First-principles data

P-doped CdTe (F-43m, 9.0×10²⁰ cm⁻³, 6.25% of Te sites substituted), periodic array of neutral dopants, at the undoped r2SCAN+rVV10 lattice / DFT-r2SCAN (remark: not checked against measurements) / SOC-induced change in E_VBM − E_F (undoped host, rigid-band approximation, same hole concentration) 0.146 eV
amorphous In-Ga-Zn oxide (In:Ga:Zn = 2:3:1), Zn atom (bonded to 4 O; 2.84 Å from the defect) at interstitial H (charge +1; as a hydroxyl; nearest metals Ga at 2.5 Å, Ga at 2.6 Å, Ga at 2.6 Å, Zn at 2.7 Å and In at 2.8 Å) / LAK on r2SCAN geometries (remark: such values missed their lab check; a learned potential made the glass) / ⁶⁷Zn C_Q 18.3 MHz